Within PBE+D3(BJ), the neutral point defect V_S in Cu₂ZnSnS₄ (I-42m, No. 121) (32-atom cell, chemical potentials of the pure elements) (remark: doubtful: it includes the strain energy of another functional's geometry) is found to have an E_form of 1.9 eV.
In the lab, bulk PbI2 (P-3m1) shows a band gap of 2.55 eV. A sheet of 2H-PbI₂ (thickness of 4 layers) was studied in HSE06@PBE, where its theoretical electronic band gap equals 2.9 eV.
B₄P₂AsSb (Pmm2, No. 25) was studied in r²SCAN, where its V/N equals 14 A^3/atom.
Na₂LiF₃ (P-3m1, No. 164) was studied in HSE06@PBE, where its theoretical direct band gap equals 8.691 eV.
Within PBEsol, β-AlGaO₃ is found to have a V/N of 10 A^3/atom.
Within PBEsol, alpha-Zr (0001) (d_slab = 15.4 Å) is found to have an average nearest-neighbor distance of 3.070 Å, a distance between the top and bottom atomic planes of the slab of 12.57 Å and a min. internuclear distance of 3.027 Å.
The point defect Ni_Zn (site 1 of 5) in CdZn₅O₆ (P3m1, No. 156) (1/15 substitution) was studied in PBEsol (remark: doubtful: the moment doesn't fit the electron count, so bands are partly filled on this k-mesh), where its theoretical gap between the highest occupied and lowest unoccupied levels equals 0.000 eV.
Within r2SCAN+D3(BJ), a sheet of HfSnS₄ (P2/m, No. 10) (1-layer) is found to have an average nearest-neighbor distance of 2.543 Å, a height difference Δz between the highest and lowest atoms of 2.905 Å, a lattice parameter along the a axis of 3.633 Å and a b-axis lattice constant of 6.364 Å.
Ti₃VO₈ (Pm, No. 6) was studied in LDA, where its maximum spin magnetic moment on a single atom equals 0.965 μ_B.
IrPtO₄ (100) (Cmmm, No. 65) (d_slab = 12.9 Å) was studied in PBE, where its work function φ equals 6.7 eV.
Within r²SCAN, a (001) film of TiO₂ (thickness ≈ 9 Å, Se substituted for the outermost O) is found to have an electron affinity χ of 5.0 eV.
hexagonal CrSi₂ (0001) (d_slab = 10.6 Å) was studied in r²SCAN (remark: doubtful: it includes the strain energy of another functional's geometry), where its E_surf equals 2.0 J m⁻².
Within HSEsol, a neutral Rb vacancy (12-fold site) in Rb3Cr2Cl9 (P63/mmc) (28-atom cell) is found to have a theoretical largest energy gap near the Fermi level of 2.759 eV, a theoretical gap between the highest occupied and lowest unoccupied levels of 0.282 eV, a total magnetic moment per cell of 11 μ_B and a maximum spin magnetic moment on a single atom of 2.666 μ_B.
TiTa (100) (Cmmm, No. 65) (d_slab = 6.5 Å) was studied in PBE (remark: doubtful: it includes the strain energy of another functional's geometry), where its E_surf equals 2.1 J m⁻².
Within PBEsol, AuReO₄ (I4₁/a, No. 88) (remark: doubtful: the cell is unstable against strain in DFT) is found to have an elastic stiffness coefficient c11 of 57.99 GPa, an elastic stiffness coefficient c12 of 26.66 GPa, an elastic stiffness coefficient c13 of 50.43 GPa, an elastic stiffness coefficient c33 of 91.56 GPa and an elastic stiffness coefficient c44 of -21.33 GPa.
ordered Sn₀.₅Si₀.₅O₂ (010) (Cmmm, No. 65) (d_slab = 6.5 Å) was studied in r²SCAN, where its electron affinity χ equals 5.5 eV.